[r²SCAN+D4] TeICl (P21/m): formation energy per atom = -0.3 eV per atom
[r²SCAN+rVV10] HgCd2Br6 (C2/m): formation energy per atom = -0.9 eV per atom
[r²SCAN] antiperovskite Cr3GaN, spin-paired calculation: formation energy per atom = -0.1 eV per atom
[r²SCAN] Li2B4O7 (I41cd): formation energy per atom = -2.6 eV per atom; vs observed: formation enthalpy -804 kcal/mol (298 K)
[rev-vdW-DF2] CdClF (R-3m): formation energy per atom = -1.8 eV per atom
[r²SCAN] La4O5F2 (R-3m): formation energy per atom = -3.9 eV per atom
[r²SCAN] NaLiZn2Sb2 (I-42d): formation energy per atom = -0.4 eV per atom
[GGA-PBEsol] YScP (Pnma): formation energy per atom = -1.1 eV per atom